Simulation summary

According to r2SCAN molecular dynamics, one impact of a neutral 25 eV Ar atom on hydroxylated monoclinic HfO2(-111), with 2.3 terminal OH and 2.3 bridging OH per nm², after adding 6.1 HF per nm² (incident along the normal, aimed at a point 0.1 Å from the highest Hf atom, on a line that passes 1.56 Å from H 0.9 Å above the top and 1.62 Å from H 0.8 Å above the top, slab at 0 K, depths below the host's highest atom, negative above it) (remark: one trajectory, not a mean) has a distance from the projectile to its nearest atom (at 42.8 fs) of 2.31 Å, a distance from the projectile to its nearest atom (at 58.7 fs) of 2.15 Å, a distance from the projectile to its nearest atom (at 96.1 fs) of 2.34 Å, a distance from the projectile to its nearest atom (at 160.9 fs) of 2.22 Å, a distance from the projectile to its nearest atom (at 282.1 fs) of 3.50 Å and a distance from the projectile to its nearest atom (at 362.7 fs) of 3.22 Å. At the dielectric-dependent range-separated hybrid r2SCAN level, rhenium atom replacing tin in a free-standing 1T-SnS<sub>2</sub> monolayer (remark: a charge is only barely stable; such values missed their lab check) shows a transition level above valence band (-1/-2) of 3.49 eV, a transition level below conduction band (-1/-2) of 0.09 eV and a transition level relative to the vacuum level (-1/-2) of -4.54 eV. According to r2SCAN+rVV10, the band of the skeletal bend at CH bonded to two C and Ir (mixed with the C-C stretch of CH3 bonded to C; the lower in wavenumber of 2 such; one mode per cell) at the reacting site after the step Pt(MeCp)Me3 → Pt(MeCp)Me2* + Me* on clean Ir(111) surface (1.0 nm² cell) (remark: such values missed their lab check in r2SCAN+rVV10; other bonds also changed, which the equation doesn't show; the product may have lower forms) has a harmonic wavenumber of 622 cm-1. According to HSE06 ΔSCF on r2SCAN geometries, a nitrogen-for-oxygen substitution adjacent to a tantalum-for-zirconium substitution (N<sub>O</sub>–Ta<sub>Zr</sub>) in monoclinic zirconia (P2<sub>1</sub>/c) (charge 0, on the O site with 4 Zr at 2.15 to 2.27 Å, atom: Ta with 1 N at 1.98 Å and 6 O at 1.98 to 2.23 Å, part of the defect) (remark: such values missed their lab check, which had only other elements; the frozen core may make Ta's shifts 10 to 20% too large) has a core-level Ta 4f binding-energy shift (relative to Ta on Zr's site at charge +1) of -0.87 eV. According to r2SCAN+rVV10, the band of the umbrella of CH3 bonded to Ru and Si (2 modes per cell) at the reacting site before the step Cl* + SiMe3* → SiMe3Cl (earlier: SiMe3Cl dissociates at its bond to Cl) on clean Ru(0001) surface (1.0 nm² cell) (remark: not checked against measurements) has an infrared intensity (per cell, field normal to the surface) of 2.2 km/mol. At the PW6B95-D3(BJ)//ωB97X-D3(BJ) level, the ligand redistribution RhCl3(g) + BBr3(g) → RhBrCl2(g) + BBr2Cl(g) (remark: not checked against measurements; a ground state's spin is unsure) shows a reaction enthalpy at 298 K of -37.4 kJ/mol. At the r2SCAN level, a Zn atom (neighbours O at 1.92, 1.95, 1.98 and 2.09 Å; nearest metal Ga at 3.07 Å; 2.68 Å from the defect) at an O vacancy with one H 3.4 Å away (charge 0; as H on metal; the missing O was bonded to 1 In, 2 Ga and 1 Zn; the metals nearest to the vacant site are In at 1.8 Å, Zn at 2.0 Å, Ga at 2.5 Å, Ga at 3.2 Å and Ga at 3.3 Å) in amorphous In-Ga-Zn-O (In:Ga:Zn = 1:2:1) (remark: a learned potential made the glass; this form is never the stable one in HSE06) shows a net s spin on the atom (in its PAW sphere) of 0.004 electrons, a net p spin on the atom (in its PAW sphere) of 0.004 electrons and a net d spin on the atom (in its PAW sphere) of 0.004 electrons. At the r2SCAN level, an O atom (bonded to 1 In and 2 Ga; 3.38 Å from the defect) at interstitial H (charge +1; as a hydroxyl; nearest metals Ga at 2.3 Å, Ga at 2.6 Å, In at 2.6 Å, In at 3.0 Å and Ga at 3.0 Å) in amorphous In-Ga-Zn-O (In:Ga:Zn = 2:3:1) (remark: such values missed their lab check; a learned potential made the glass) shows a quadrupole coupling C_Q of ¹⁷O of 5.49 MHz and a field-gradient asymmetry η of 0.38. According to HSE06 on r2SCAN geometries, an In atom (bonded to 6 O; 3.65 Å from the defect) at interstitial H (charge +1; as a hydroxyl; nearest metals Ga at 2.4 Å, Ga at 2.4 Å, Ga at 3.0 Å, Ga at 3.1 Å and In at 3.4 Å) in amorphous In-Ga-O with In:Ga = 1:2 (remark: such values missed their lab check, which had only other elements; a learned potential made the glass; the sign means little, as η is near 1) has a quadrupole coupling C_Q of ¹¹⁵In of 238 MHz. At the LAK on r2SCAN geometries level, the F-43m BP host with tin incorporated at 1.56% of the boron lattice positions (6.7×10²⁰ cm⁻³) (periodic array of neutral dopants, at the undoped r2SCAN lattice, no spin-orbit coupling) (remark: the same calculation in HSE06 missed its lab check) shows a Fermi level above the valence band edge of 1.849 eV, an optical effective mass of the electrons of 0.379 m_e and a unscreened plasma energy of 1.56 eV. At the r2SCAN molecular dynamics level, one impact of a neutral 25 eV Ar atom on β-Si<sub>3</sub>N<sub>4</sub>(0001) carrying 6.0 nm⁻² NH<sub>2</sub> and 6.0 nm⁻² NH, NH<sub>2</sub>-to-F exchanged at 6.0 nm⁻² (incident along the normal, on a line that passes 0.14 Å from H 0.7 Å above the top and 0.53 Å from N 0.2 Å below the top, slab at 0 K) (remark: the total energy wasn't well conserved; one trajectory, not a mean) shows a greatest recoil energy of any of the slab's Si atoms of 1.78 eV, a greatest recoil energy of any of the slab's N atoms of 4.63 eV, a greatest recoil energy of any of the slab's H atoms of 1.96 eV and a greatest recoil energy of any of the slab's F atoms of 0.59 eV. At the PBEsol on rescaled r2SCAN geometries level, a free-standing 0.63 nm diameter [0001] nanowire of Al3Ir (P63/mmc) (16 atoms per repeat, as Al12Ir4) (remark: partly reconstructed from the ideal cut) shows a calculated band gap of 0.07 eV. At the r2SCAN+rVV10 level, the etch step (*Si)2(*SiH)Si(OH) + HBr(g) → (*Si)2SiBr(OH) + *SiH2 (HBr breaking the Si-Si dimer bond) on Si(100)-(2×1):H,OH in which every dimer carries one OH and one H and every OH sits on the same side of the row (1.18 nm² cell) (remark: a proton is already shared or passed in the adsorbed state; the surface is metastable, as it has a lower form) shows a zero-point correction to the adsorption energy before reaction of 0.05 eV. According to HSE06 on r2SCAN geometries, an O atom (bonded to 3 Ga and 1 Zn at 1.83 to 2.24 Å) in amorphous In-Ga-Zn-O (In:Ga:Zn = 1:4:1) (defect-free, quenched sample 8) (remark: such values missed their lab check; a learned potential made the glass) has a quadrupole coupling C_Q of ¹⁷O of -3.02 MHz. According to PBE0-D3(BJ)//ωB97X-D3(BJ), the pre-reactive complex for gas-phase ligand exchange between MoO<sub>2</sub>I<sub>2</sub> and Al(C<sub>2</sub>H<sub>5</sub>)<sub>3</sub> to form MoO<sub>2</sub>(C<sub>2</sub>H<sub>5</sub>)I and Al(C<sub>2</sub>H<sub>5</sub>)<sub>2</sub>I (singlet) (remark: not checked against measurements) has an enthalpy at 298 K relative to the separated reactants of -61.2 kJ/mol. At the HSE06-D3(BJ)//r2SCAN+rVV10 with a CCSD(T) cluster correction level, the etch step (*O)SiF3 + HF(g) + NH3(g) → *OH + NH3(g) + SiF4(g) (HF breaking the last Si-O back bond, with NH3 as the proton's relay; once the site has reacted with 2 HF) on α-cristobalite SiO<sub>2</sub>(101) with 4.9 NH<sub>2</sub> per nm² (1.63 nm² cell) (remark: r2SCAN+rVV10 missed its lab check on barriers; the surface is metastable, as it has a lower form) shows an activation barrier (from an intermediate) of 0.74 eV, a transition-state energy (relative to the separated reactants) of -0.57 eV and a reverse barrier (from an intermediate) of 0.69 eV.